At the r2SCAN meta-GGA level, ordered WS1.25Se0.75 (space group No. 8) (Cm site ordering, fraction of unlike pairs = 45%) (remark: doubtful: it includes the strain energy of another functional's geometry) shows a ΔE relative to the Cm ordered structure (35% unlike pairs) of -6.214 meV/atom.